Simulation summary

compound; space group; system; functional; remark; result; expt.
AuInPd2; Fm-3m; -; r2SCAN; -; "density of states within about 0.2 eV of the Fermi level 0.363 states/eV per atom; mean Fermi velocity 9.504 10⁵ m/s"; -
CaOsSe3; I4/mcm; -; LDA; -; density of states within about 0.2 eV of the Fermi level 0.650 states/eV per atom; -
As2GaIn2N; Imm2; -; PBE; -; density of states within about 0.2 eV of the Fermi level 0.106 states/eV per atom; -
Co3Pd3In2Bi2; Pmm2; -; r2SCAN; -; "density of states within about 0.2 eV of the Fermi level 0.565 states/eV per atom; spin polarisation near the Fermi level -16.64 %; largest spin moment on one atom 1.738 μB"; -
AuGe2Ir; Pmn2_1; -; PBEsol; -; density of states within about 0.2 eV of the Fermi level 0.321 states/eV per atom; -
AuPdSn2; P-3m1; on the lattice of AuCuSn2; r²SCAN+SOC; -; "density of states within about 0.2 eV of the Fermi level 0.401 states/eV per atom; mean Fermi velocity 9.079 10⁵ m/s"; -
copper; -; -; LAK; -; "density of states within about 0.2 eV of the Fermi level 0.290 states/eV per atom; mean Fermi velocity 11.45 10⁵ m/s; Drude plasma energy (mean over directions) 9.095 eV; resistivity times mean free path, ρλ (mean over directions) 6.854 10⁻¹⁶ Ω m²"; plasma energy = 9.3 eV (optical constants)
NiPtRu2; C2/m; lattice parameters set to PtNiCu2 values; PBEsol; -; "density of states within about 0.2 eV of the Fermi level 1.251 states/eV per atom; mean Fermi velocity 3.405 10⁵ m/s; Drude plasma energy (mean over directions) 6.762 eV; resistivity times mean free path, ρλ (mean over directions) 5.146 10⁻¹⁶ Ω m²"; -
Cl3Mn2N3Sc2; P-6m2; -; LDA; -; "density of states within about 0.2 eV of the Fermi level 0.228 states/eV per atom; spin polarisation near the Fermi level 71.67 %; largest spin moment on one atom 3.684 μB"; -
S4SnV; P-3m1; +0.5% strain applied along the [1-100] axis; PBE+D3(BJ); -; "density of states within about 0.2 eV of the Fermi level 0.313 states/eV per atom; spin polarisation near the Fermi level 90.17 %; largest spin moment on one atom 1.093 μB; energy relative to the unstrained cell 0.171 meV/atom; uniaxial stress, positive in tension 0.577 GPa"; -
FeNbO6Pb2; P4/mmm; lattice parameters set to Ba2FeNbO6 values; PBE; -; "density of states within about 0.2 eV of the Fermi level 0.263 states/eV per atom; spin polarisation near the Fermi level -49.47 %; largest spin moment on one atom 3.515 μB"; unstrained PbFe0.5Nb0.5O3 (alloy, rhombohedral perovskite, R3): ordered moment = 2.55 μB (polycrystal, for Fe, 4.2 K, neutron diffraction)
ordered PdGe0.5Si0.5; Pmn2_1; -; WC; -; density of states within about 0.2 eV of the Fermi level 0.306 states/eV per atom; -
VNbCP; P-6m2; -0.8% biaxial strain in the (10-10) plane; PBEsol; -; "density of states within about 0.2 eV of the Fermi level 0.384 states/eV per atom; energy relative to the unstrained cell 2.272 meV/atom; mean in-plane stress, positive in tension -3.728 GPa"; -
S3SeWZr; P3m1; -; r²SCAN+D3(BJ); doubtful; density of states within about 0.2 eV of the Fermi level 0.203 states/eV per atom; -
Zr6NiTe2; P-62m; -1.6% biaxial strain in the (10-10) plane; LDA; -; "density of states within about 0.2 eV of the Fermi level 0.621 states/eV per atom; energy relative to the unstrained cell 7.805 meV/atom; mean in-plane stress, positive in tension -3.911 GPa"; -
AgAu; R-3m; -; PBE; -; "density of states within about 0.2 eV of the Fermi level 0.266 states/eV per atom; mean Fermi velocity 13.55 10⁵ m/s"; -
ReS4Sn; P-6m2; -; r²SCAN+rVV10; -; density of states within about 0.2 eV of the Fermi level 0.333 states/eV per atom; -
KCuH3; Pm-3m; -; LDA; doubtful; density of states within about 0.2 eV of the Fermi level 0.129 states/eV per atom; -
wurtzite manganese mononitride; -; (0001) plane strained biaxially by +2%, remaining dimensions unchanged; r2SCAN; -; "density of states within about 0.2 eV of the Fermi level 0.589 states/eV per atom; mean Fermi velocity 3.916 10⁵ m/s; spin polarisation near the Fermi level 8.98 %; largest spin moment on one atom 2.393 μB"; unstrained MnN (θ, tetragonally distorted rocksalt, I4/mmm): ordered moment = 3.3 μB (for Mn, 298 K, neutron powder diffraction)
FeS3Y; Pm-3m; -; PBEsol; -; "density of states within about 0.2 eV of the Fermi level 0.860 states/eV per atom; spin polarisation near the Fermi level -69.61 %; largest spin moment on one atom 2.176 μB"; -
ordered Hf0.75Ti0.25C; Cmmm; applied [010]–[100] shear of +1.5%; PBE; -; "density of states within about 0.2 eV of the Fermi level 0.145 states/eV per atom; energy relative to the unstrained cell 1.414 meV/atom; shear stress 2.498 GPa"; -
PbTe2Zn; R-3m; -; PBE; -; "density of states within about 0.2 eV of the Fermi level 0.179 states/eV per atom; mean Fermi velocity 5.603 10⁵ m/s"; -
NbReS2Se2; R3m; -; vdW-DF-cx; -; density of states within about 0.2 eV of the Fermi level 0.664 states/eV per atom; -
ordered NbS1.5Se0.5; P3m1; (0001) plane strained biaxially by +2%, remaining dimensions unchanged; r2SCAN; -; density of states within about 0.2 eV of the Fermi level 0.892 states/eV per atom; -